Computed values

Hg(Zr) in monoclinic zirconia [No. 14] (net spin 1 μB at charge -1 and 0 μB at charge -2) was studied in r²SCAN (remark: one charge is never the lowest (negative U); this method missed its lab check), where its transition level above valence band (-1/-2) equals 0.86 eV and its transition level below conduction band (-1/-2) equals 3.29 eV.
Within DD-RSH-CAM, interstitial Ta in rutile SnO2 [P42/mnm] (remark: a lower state may be missing; spin-orbit coupling matters here, and is left out; less sure for a partly filled d or f shell; an unsure finite-size correction; the host's gap may be too wide; this method missed its lab check) is found to have a transition level above valence band (+5/+3) of 3.20 eV and a transition level below conduction band (+5/+3) of 0.94 eV.
Tiᵢ in c-boron arsenide was studied in r2SCAN with HSE06 band edges (remark: a lower state may be missing; less sure for a partly filled d or f shell; a charge may not be stable), where its transition level above valence band (+2/+1) equals 0.29 eV and its transition level below conduction band (+2/+1) equals 1.54 eV.
Within DD-RSH-CAM + a hydrogenic model with r2SCAN's band mass, S(Sb) in zinc-blende indium antimonide (remark: an unsure finite-size correction; spin-orbit coupling matters here, and is left out; this method missed its lab check) is found to have a transition level above valence band (+1/0) of 0.44 eV and a transition level below conduction band (+1/0) of 0.00 eV.
an extra Mo atom in FSG dielectric (SiOF) (7% F) (mean over cells' lowest sites) was studied in DD-PBE0 on r2SCAN geometries (remark: not checked against measurements; the glass is a bond-switching model), where its transition level above valence band (+3/+2) equals 2.41 eV, its transition level above valence band (+2/+1) equals 5.07 eV and its transition level above valence band (+1/0) equals 6.96 eV.
Niᵢ in cubic strontium titanate [No. 221] was studied in r2SCAN with HSE06 band edges (remark: a lower state may be missing; less sure for a partly filled d or f shell; the host's gap is unsure), where its transition level above valence band (+4/+3) equals 0.64 eV, its transition level below conduction band (+4/+3) equals 2.70 eV, its transition level above valence band (+3/+2) equals 0.90 eV and its transition level below conduction band (+3/+2) equals 2.44 eV.
Within DD-RSH-CAM, Ti(Ta) in B-tantalum pentoxide (remark: less sure for a partly filled d or f shell; this method missed its lab check) is found to have a transition level above valence band (-1/-2) of 4.61 eV and a transition level below conduction band (-1/-2) of 1.04 eV.
Within G₀W₀@r2SCAN + r2SCAN relaxation energies, Mo on Te's site in alpha-TeO2 [P41212] (remark: less sure for a partly filled d or f shell; the host's gap may be too narrow; not converged with the cell's size; not checked against measurements) is found to have a transition level above valence band (+2/0) of 2.17 eV and a transition level above valence band (0/-1) of 2.89 eV.
nitrogen substituting for oxygen in amorphous InGaZnO₄ generated with a cooling rate of 270 K/ps (at an O site originally bonded to Ga at 1.84 Å, Zn at 2.05 Å, In at 2.14 Å, Zn at 2.18 Å) was studied in HSE (remark: a learned potential made the glass; not checked against measurements, and a related check on crystals missed; one site in one model), where its transition level above valence band (+1/-1) equals 1.12 eV.
Hf vacancy (V_Hf) in an unsupported 1T-HfS₂ monolayer was studied in r2SCAN+rVV10 (remark: such values missed their lab check), where its transition level above valence band (0/-2) equals 1.22 eV, its transition level below conduction band (0/-2) equals 0.41 eV and its transition level relative to the vacuum level (0/-2) equals -5.49 eV.
Within HSE, P on Si's site in alpha-Si3N4 [P31c] (on the 6c site with 4 N neighbours at a mean 1.73 Å) (remark: the host's gap may be too narrow; this method missed its lab check) is found to have a transition level above valence band (+1/-1) of 4.25 eV and a transition level below conduction band (+1/-1) of 1.88 eV.
Within r²SCAN, the Va(O)-Va(Ga) complex in β-gallium oxide (in its lowest form at each charge) (remark: not checked against measurements) is found to have a transition level above valence band (0/-1) of 1.07 eV, a pressure coefficient of the transition level's height above the valence band (0/-1) of 18 meV/GPa and a pressure coefficient of the transition level's depth below the conduction band (0/-1) of 27 meV/GPa.
palladium atom replacing molybdenum in a free-standing 2H-MoSe₂ monolayer was studied in dielectric-dependent range-separated hybrid r2SCAN (remark: the defect holds the carrier little better than the perfect sheet does; a charge is only barely stable; such values missed their lab check), where its transition level above valence band (-1/-2) equals 2.43 eV, its transition level below conduction band (-1/-2) equals 0.00 eV and its transition level relative to the vacuum level (-1/-2) equals -3.55 eV.
Ta(Si) in zinc-blende silicon carbide was studied in r2SCAN with HSE06 band edges + a hydrogenic model with r2SCAN's band mass (remark: spin-orbit coupling matters here, and is left out; less sure for a partly filled d or f shell), where its transition level above valence band (+1/0) equals 2.19 eV and its transition level below conduction band (+1/0) equals 0.04 eV.
Within HSE, Nᵢ in cubic zinc selenide (remark: a lower state may be missing; the host's gap may be too narrow; this method missed its lab check) is found to have a transition level above valence band (+1/0) of 0.66 eV, a transition level below conduction band (+1/0) of 1.77 eV, a transition level above valence band (0/-1) of 1.86 eV and a transition level below conduction band (0/-1) of 0.57 eV.
In(Hf) in tetragonal HfO₂ (hafnium oxide) [No. 137] was studied in G₀W₀@r2SCAN + r2SCAN relaxation energies (remark: the host's gap may be too narrow; the carriers probably lie mostly on the host's atoms; not converged with the cell's size; not checked against measurements), where its transition level above valence band (-1/-3) equals 5.52 eV.
B(O) in cubic indium oxide was studied in HSE (remark: may be too deep; a charge may not be stable; the host's gap may be too narrow; a less sure level), where its transition level above valence band (+4/+3) equals 1.87 eV and its transition level below conduction band (+4/+3) equals 0.74 eV.
Within HSE, the B(Ga)-As(N) complex in wurtzite gallium nitride (in its lowest form at each charge) (remark: not checked against measurements) is found to have a transition level above valence band (+2/+1) of 0.50 eV, a pressure coefficient of the transition level's height above the valence band (+2/+1) of -20 meV/GPa and a pressure coefficient of the transition level's depth below the conduction band (+2/+1) of 58 meV/GPa.
Mgᵢ in monoclinic ordered Hf₀.₅Zr₀.₅O₂ [No. 4] (an ordered alloy) was studied in DD-RSH-CAM (remark: a lower state may be missing; this method missed its lab check), where its transition level above valence band (+2/+1) equals 5.48 eV, its transition level below conduction band (+2/+1) equals 1.26 eV, its transition level above valence band (+1/0) equals 5.75 eV and its transition level below conduction band (+1/0) equals 0.99 eV.
Within r²SCAN, P(O) in alpha-alumina [No. 167] (in its lowest form at each charge) (remark: not checked against measurements) is found to have a transition level above valence band (+1/0) of 2.74 eV, a pressure coefficient of the transition level's height above the valence band (+1/0) of 2 meV/GPa and a pressure coefficient of the transition level's depth below the conduction band (+1/0) of 48 meV/GPa.
Within G₀W₀@r2SCAN + r2SCAN+rVV10 relaxation energies, Nᵢ in wurtzite cadmium selenide (remark: a lower state may be missing; spin-orbit coupling matters here, and is left out; a charge may not be stable; not converged with the cell's size; not checked against measurements) is found to have a transition level above valence band (0/-1) of 1.70 eV.
Within r2SCAN+rVV10 + spin-orbit coupling, Ti on W's site beside an adatom of H in free-standing monolayer 2H-WS2 (remark: the same atoms are lower as another defect; such values missed their lab check) is found to have a transition level above valence band (0/-1) of 0.55 eV, a transition level below conduction band (0/-1) of 1.16 eV and a transition level relative to the vacuum level (0/-1) of -5.17 eV.
the N_O defect in a-In-Zn-O (In/Zn = 1/1) (at an O site originally bonded to Zn at 1.95 Å, In at 2.05 Å, In at 2.11 Å) was studied in r²SCAN (remark: a learned potential made the glass; not checked against measurements, and a related check on crystals missed; one site in one model), where its transition level above valence band (+1/-1) equals 0.88 eV.
Within DD-RSH-CAM, Ru(Al) in yttrium aluminum garnet (YAG) (on the 16a site with 6 O neighbours at a mean 1.92 Å) (remark: less sure for a partly filled d or f shell; the host's gap may be too wide) is found to have a transition level above valence band (+2/+1) of 2.51 eV, a transition level below conduction band (+2/+1) of 5.58 eV, a transition level above valence band (+1/0) of 3.96 eV, a transition level below conduction band (+1/0) of 4.12 eV, a transition level above valence band (0/-1) of 5.51 eV and a transition level below conduction band (0/-1) of 2.58 eV.
Se interstitial within a freestanding 1T-PtSe₂ monolayer was studied in r2SCAN+rVV10 + spin-orbit coupling (remark: the same atoms are lower as another defect; such values missed their lab check), where its transition level above valence band (0/-1) equals 1.15 eV, its transition level below conduction band (0/-1) equals 0.25 eV and its transition level relative to the vacuum level (0/-1) equals -4.60 eV.
Within HSE, Mo at the Te position paired with a vacancy of Te across the layer in a free-standing 2H-MoTe₂ monolayer (remark: such values missed their lab check) is found to have a transition level above valence band (0/-1) of 1.00 eV, a transition level below conduction band (0/-1) of 0.57 eV, a transition level relative to the vacuum level (0/-1) of -4.22 eV, a transition level above valence band (-1/-2) of 1.41 eV, a transition level below conduction band (-1/-2) of 0.16 eV and a transition level relative to the vacuum level (-1/-2) of -3.80 eV.
Within HSE, the N_O defect in a-In-Ga-Zn-O with a cation ratio of In:Ga:Zn = 5:1:6 (at an O site originally bonded to In at 1.99 Å, In at 2.19 Å, In at 2.20 Å, In at 2.24 Å) (remark: a learned potential made the glass; not checked against measurements, and a related check on crystals missed; one site in one model) is found to have a transition level above valence band (+1/-1) of 1.09 eV.
Within DD-PBE0 on r2SCAN geometries, an added Cu atom in a-Na₂Si₂O₅ (mean over cells' lowest sites) (remark: not checked against measurements; a learned potential made the glass) is found to have a transition level above valence band (+2/+1) of 3.86 eV and a transition level above valence band (+1/-1) of 6.07 eV.
Within HSE, the N_O defect in a-In-Ga-Zn-O with a cation ratio of In:Ga:Zn = 1:4:1 (mean over 6 sites with 3 Ga around the replaced O) (remark: a learned potential made the glass; not checked against measurements, and a related check on crystals missed) is found to have a transition level above valence band (+1/-1) of 1.86 eV.
S on F's site in rhombohedral YOF [R-3m] was studied in r2SCAN with HSE06 band edges (remark: the host's gap may be too narrow; this method missed its lab check), where its transition level above valence band (+1/-1) equals 2.39 eV and its transition level below conduction band (+1/-1) equals 4.25 eV.
Within HSE, Asᵢ in tetragonal lead titanate (remark: a lower state may be missing; an unsure finite-size correction; the host's gap is unsure; this method missed its lab check) is found to have a transition level above valence band (+5/+3) of 0.87 eV and a transition level below conduction band (+5/+3) of 2.28 eV.
Within dielectric-dependent range-separated hybrid r2SCAN, oxygen vacancy in free-standing single-layer SnO (remark: such values missed their lab check) is found to have a transition level above valence band (-1/-2) of 4.31 eV, a transition level below conduction band (-1/-2) of 1.31 eV and a transition level relative to the vacuum level (-1/-2) of -2.74 eV.